DFT results

We ran r²SCAN on CuAg₃S₂ in No. 141 (remark: has imaginary modes) and found that its high-frequency dielectric constant is 9.86, its n is 3.14, its optical anisotropy Δn is 0.011, its R (below Eg) is 0.267, its optical polarizability is 19.6 Å³ per formula unit and its highest infrared-active longitudinal optical mode frequency is 380 1/cm.
We ran HSE on smirnite (Bi₂O₅Te) and found that its high-frequency dielectric constant is 4.84, its n is 2.20, its optical anisotropy Δn is 0.063, its R (below Eg) is 0.141 and its optical polarizability is 17.5 Å³ per formula unit. In the lab, it shows a refractive index of 2.36 (smirnite, at 589 nm, middle principal value).
We ran HSE on HgCdS2 in P-4m2 and found that its high-frequency dielectric constant is 6.36, its n is 2.52, its optical anisotropy Δn is 0.025, its R (below Eg) is 0.187 and its optical polarizability is 15.5 Å³ per formula unit.
When AuOF in No. 148 is calculated with HSE, the high-frequency dielectric constant is 3.58, the n is 1.89, the optical anisotropy Δn is 0.013, the R (below Eg) is 0.095 and the optical polarizability is 5.91 Å³ per formula unit.
When BaMgF4 in Cmcm is calculated with r²SCAN (remark: has imaginary modes), the high-frequency dielectric constant is 2.26, the n is 1.50, the optical anisotropy Δn is 0.026, the R (below Eg) is 0.040, the optical polarizability is 6.02 Å³ per formula unit and the highest infrared-active longitudinal optical mode frequency is 611 1/cm. When BaMgF4 (Cmc21) is measured, the refractive index is 1.4604 (single crystal, at 1064.2 nm, middle principal value, 298 K).
We ran r²SCAN on wülfingite (ZnO₂H₂) and found that its high-frequency dielectric constant is 2.58, its lattice contribution to the permittivity ε_latt is 2.50, its n is 1.61, its optical anisotropy Δn is 0.006, its R (below Eg) is 0.054 and its optical polarizability is 4.31 Å³ per formula unit. When ZnO2H2 (P212121) is measured, the refractive index is 1.5705 (at 589 nm, least principal value).
When Bi4SnSe7 in P-3m1 is calculated with r2SCAN and r2SCAN+rVV10, the high-frequency dielectric constant is 17.6, the lattice contribution to the permittivity ε_latt is 64.4, the n is 4.19, the optical anisotropy Δn is 0.879, the R (below Eg) is 0.378 and the optical polarizability is 69.6 Å³ per formula unit.
We ran r2SCAN+U and HSE06 on Ba₂MnO₆H₆ in No. 14 and found that its high-frequency dielectric constant is 2.94, its lattice contribution to the permittivity ε_latt is 11.1, its n is 1.72, its optical anisotropy Δn is 0.009, its R (below Eg) is 0.069 and its optical polarizability is 15.5 Å³ per formula unit.